Cd2In3GaO8 (R-3m) by MACE-MPA-0+D3(BJ) (machine-learned potential) -> atomic volume 13.5 Å³/atom
BaNb₂O₆ (P-31m) by MACE-MPA-0 (machine-learned potential) -> arithmetic mean of the Voigt and Reuss shear moduli 34.75 GPa, polycrystalline Young's modulus (Hill) 91.42 GPa, single-crystal elastic constant C11 182.4 GPa, single-crystal elastic constant C12 98.34 GPa, single-crystal elastic constant C13 39.40 GPa, single-crystal elastic constant C33 93.62 GPa
Ti₃Pb(0001) (P6₃/mmc), slab thickness = 9.5 Å by SevenNet-0 (machine-learned potential) -> γ_surf 1.14 J/m^2
GeSi₅ (P3m1) by DFT-PBE -> atomic volume 20.9 Å³/atom
ordered W₀.₅Mo₀.₅O₃ (Amm2), ultrathin sheet, thickness of 2 layers by rev-vdW-DF2 -> mean nearest-neighbor separation 1.810 angstrom, vertical distance between the top and bottom atoms 13.64 angstrom, average spacing between neighboring layers 7.256 angstrom
ordered Sb₂Se₀.₅Te₂.₅, ultrathin sheet by DFT-PBE -> ionization potential 4.96 eV
ordered In₀.₅Ga₀.₅Se (R3m) by TPSS (remark: doubtful: it includes the strain energy of another functional's geometry) -> heat of formation -0.52 eV per atom
ordered Cd₀.₄Hg₀.₆Se₀.₂Te₀.₈(100) (Imm2), slab thickness = 9.1 Å by DFT-HSE06 -> calculated lowest direct bandgap 1.562 eV
β-Si₃N₄(0001), slab thickness = 7.3 Å by DFT-PBE -> mean nearest-neighbor separation 1.686 angstrom, film thickness (nucleus to nucleus) 6.410 angstrom, minimum atomic pair distance r_min 1.612 angstrom
SnPtTe₄ (P2/m) by rev-vdW-DF2 -> lattice parameter a 5.514 angstrom, unit-cell edge length b 4.164 angstrom, lattice parameter c 7.295 angstrom
ordered Sn₀.₂₅Ge₀.₇₅Se (P2₁/m) by DFT (LDA) (remark: doubtful: it includes the strain energy of another functional's geometry) -> heat of formation -0.25 eV per atom
BiTaSe₄ (Cm), ultrathin sheet, thickness of 2 layers by PBE+D3(BJ) -> density of states within about 0.2 eV of the Fermi energy 0.265 states/eV per atom
RuCuAl₄(100) (I422), slab thickness = 8.9 Å by DFT-PBE (remark: doubtful: it includes the strain energy of another functional's geometry) -> γ_surf 1.64 J/m^2
BiSbSeTe₂, ultrathin sheet by DFT (LDA) -> E_vac − E_CBM 4.45 eV
A15 Cr₃Si, vanadium incorporated on the Cr sublattice, 1 out of 24 by DFT (LDA) -> density of states within about 0.4 eV of the Fermi energy 0.660 states/eV per atom
ordered Hf₀.₅Zr₀.₅C(010) (Pmmn), slab thickness = 4.6 Å by DFT-PBE (remark: doubtful) -> workfunction 3.06 eV